First-principles data

AlN (aluminum nitride), substitutional oxygen on the nitrogen site complexed with substitutional oxygen on the nitrogen site (O_{N}–O_{N}), ground-state configuration in each charge state by r2SCAN meta-GGA (remark: the pair may not be bound; not checked against measurements) -> relaxation volume for q = +2, EF at the VBM -0.7 Å^3, relaxation volume in charge state +2 with the Fermi level at the conduction band minimum 12.8 Å^3, strain derivative of the defect formation energy, dE_f/dε, for biaxial tension in the (001) plane, q = +2, EF at the VBM 199 meV/%, dE_f/dε for uniaxial stress ∥ [100] (ε > 0 in tension, q = +2, EF = E_VBM, min. over orientations) 67 meV/%, upper limit over orientations of the formation energy vs. tensile strain slope, uniaxial stress along [100], charge +2, Fermi energy at the valence band edge 73 meV/%
W (tungsten), oxygen interstitial (O_{i}), lowest-energy state along the hop path by r2SCAN meta-GGA (remark: the same calculation in PBEsol missed its lab check) -> relaxation volume 9.4 Å^3
diamond cubic Si in Fd-3m, interstitial N, in its lowest form at each charge by r2SCAN meta-GGA -> relaxation volume in charge state 0 4.5 Å^3, minimum dE_f/dε over defect orientations for biaxial tensile strain in the (001) plane, charge state 0 -122 meV/%, largest (most positive or least negative) strain derivative of the formation energy among defect orientations, (001) biaxial tension, q = 0 139 meV/%, rate of change of the formation energy with uniaxial-stress tensile strain along [110], q = 0, lowest value over orientations -58 meV/%, strain derivative of the defect formation energy for uniaxial stress along [110] (tensile strain positive), charge state 0, maximum over defect orientations 132 meV/%
beta-gallium(III) oxide, oxygen self-interstitial complexed with the oxygen self-interstitial (O_{i}–O_{i}), ground-state configuration in each charge state by DD-r2SCAN (remark: not checked against measurements) -> relaxation volume in charge state 0 16.7 Å^3, slope of the defect formation energy versus biaxial strain in the (001) plane (tensile positive) for charge state 0 -34 meV/%, strain coefficient of the formation energy for uniaxial stress along [100], tension positive, charge state q = 0 62 meV/%
hafnon (hafnium silicate), substitutional antimony on the hafnium site (Sb_{Hf}), ground-state configuration in each charge state by r2SCAN meta-GGA (remark: not checked against measurements) -> relaxation volume for q = +1, EF at the VBM -4.0 Å^3, relaxation volume in charge state +1 with the Fermi level at the conduction band minimum 0.0 Å^3, strain derivative of the defect formation energy, dE_f/dε, for biaxial tension in the (001) plane, q = +1, EF at the VBM 113 meV/%, strain sensitivity of the charged-state formation energy at the VBM, q = +1, uniaxial tensile stress along [100], signed per unit tensile strain 54 meV/%
ferroelectric orthorhombic hafnia, manganese interstitial (Mn_{i}), lowest-energy state along the hop path by DFT (PBEsol) (remark: a rival form or path lies close; not checked against measurements) -> relaxation volume in charge state 0 9.3 Å^3
bixbyite indium(III) oxide in Ia-3, substitutional beryllium on the indium site complexed with an indium-site vacancy (Be_{In}–V_{In}), lowest-energy state along the hop path by DFT (PBEsol) (remark: the pair may not be bound; a rival form or path lies close; not checked against measurements) -> relaxation volume for q = -4, EF at the VBM 4.0 Å^3, relaxation volume in charge state -4 with the Fermi level at the conduction band minimum -17.2 Å^3
diamond (carbon), substitutional sodium (Na_{C}), ground-state configuration in each charge state by r2SCAN meta-GGA -> relaxation volume in charge state 0 10.5 Å^3, slope of the defect formation energy versus biaxial strain in the (001) plane (tensile positive) for charge state 0 -528 meV/%, strain coefficient of the formation energy for uniaxial stress along [110], tension positive, charge state q = 0 -261 meV/%